Computed values

GGA-PBE gives ScRuSb [Pnma, no. 62] a density of 7.65 g/cm³, an energy above competing phases of 31 meV/atom, a cohesive energy of 5.19 eV/atom and a states at Fermi level of 0.28 per eV per atom.